Within r²SCAN, Sr2Mn2P2NH (Cmcm) is found to have a density of 4.08 g/cm³, an energy above competing phases of 103 meV/atom and a cohesive energy of 3.85 eV/atom.
CoS₂ (P6₃/mmc) was studied in r²SCAN, where its bulk modulus equals 109 GPa. Experiment gives CoS2 (cattierite, Pa-3) a bulk modulus of 118.3 GPa (single crystal, isothermal, linear P-V fit to 3.6 GPa, static compression).
TiRu2O7 (C2221) was studied in r2SCAN+rVV10, where its formation energy equals -1.76 eV/atom.
Within HSE, CrSbO3 (Pnma) is found to have a mean altermagnetic splitting in HSE06 of 0.043 eV.
Within r2SCAN+U, K2Fe2O3 (P21/c) is found to have a largest atomic moment of 3.22 μB, a magnetisation of 0.00 T and a lead of parallel spins over the best other order of -84 meV per magnetic atom.
Within r2SCAN+rVV10, Bi₂PtO₆ (P312) is found to have a formation energy of -1.00 eV/atom.
Within r2SCAN+U, Fe3Mo5O12 (P1) is found to have a shear modulus of 62 GPa and a Young's modulus of 169 GPa.
Within r2SCANh, LiBa₃Sc₂GaAs₂O₅ (I4̄m2) is found to have a net magnetic moment of 0.00 μB/atom.
Ti₂MnCu (Fm3̄m) was studied in r²SCAN, where its shear modulus equals 56 GPa and its Young's modulus equals 151 GPa.
Within r²SCAN, LiMgSc₅V₂N₈ (P3m1) is found to have a net magnetic moment of 0.12 μB/atom.
Within r²SCAN, YRhB₂O₆ (P2₁/c) is found to have a net magnetic moment of 0.00 μB/atom.
Within r²SCAN, a MoMnFe(112) slab (P4₁22) is found to have a surface energy of 2.36 J/m2.
Within r²SCAN, CaY2O4 (Fd-3m) is found to have a formation energy of -3.63 eV/atom.
Al3MoO6 (R3) was studied in r2SCAN+U, where its volume equals 9.4 Å³/atom.
CaSn₂Se₄F₂ (C2/m) was studied in r²SCAN, where its volume equals 27.0 Å³/atom.
Within r2SCAN+rVV10, ZrMo2O7 (P-1) is found to have a formation energy of -2.59 eV/atom.
Y2Zn2TaN5 (C2/m) was studied in r²SCAN, where its density equals 7.21 g/cm³, its energy above competing phases equals 113 meV/atom and its cohesive energy equals 5.39 eV/atom.
Within r2SCAN+rVV10, RuIrTaSe₆ (Cm) is found to have a density of 8.84 g/cm³, an energy above competing phases of 204 meV/atom, a cohesive energy of 4.79 eV/atom and a states at Fermi level of 0.46 per eV per atom.
Within r2SCAN+U+rVV10, MoBr₂F₂ (Cmce) is found to have a net magnetic moment of 0.00 μB/atom.
VSnAs₂ (P3) was studied in r2SCAN+rVV10, where its largest atomic moment equals 1.62 μB, its magnetisation equals 0.00 T, its size of the spin polarisation at Fermi level equals 2 % and its lead of parallel spins over the best other order equals -69 meV per magnetic atom.
CaNiScO₄ (Pc) was studied in r2SCAN+U, where its formation energy equals -2.62 eV/atom.
Al₃C₂ (P3̄m1) was studied in r²SCAN, where its volume equals 11.9 Å³/atom.
Ba₂PtHfO₆ (Fm3̄m) was studied in r²SCAN, where its volume equals 13.7 Å³/atom.
Within r2SCAN+U+rVV10, Fe₃TeI₄ (P2₁3) is found to have a gain of a non-collinear order over the lowest collinear one of 2.3 meV per magnetic atom, a gain of a non-collinear order with the crystal held of 1.8 meV per magnetic atom, a gain of the lowest order found, collinear or not, over the try's own of 2.3 meV per magnetic atom and a lead of the lowest order, collinear or not, over parallel spins of 38 meV per magnetic atom.
a NdMn₂Si₂(103) slab (I4/mmm) was studied in r²SCAN, where its surface energy equals 1.24 J/m2.
Within r²SCAN, Rh₂FeGa (Cmcm) is found to have a formation energy of -0.51 eV/atom.
a Li₂Fe₂Ru₂O₉(112̄2) slab (P3̄c1) was studied in r²SCAN, where its surface energy equals 1.25 J/m2.
Ni₂GaAl₃O₈ (P4₁22) was studied in r²SCAN, where its shear modulus equals 111 GPa and its Young's modulus equals 287 GPa.
Within r2SCAN+rVV10, SmAgUO5 (P-1) (remark: 4f levels left out) is found to have a calculated least direct gap of 1.47 eV.
Co₃Al₄ (R3̄m) was studied in r²SCAN, where its bulk modulus equals 135 GPa.
Within HSE, NaFeAlH6 (P312) is found to have a calculated least direct gap of 3.51 eV.
Within G0W0@r2SCAN, K₂Hg₂O₂(O₂) (Cmmm) is found to have a least direct gap by G0W0 from r2SCAN of 1.64 eV and an excess of the least direct gap over the band gap by G0W0 from r2SCAN of 0.00 eV.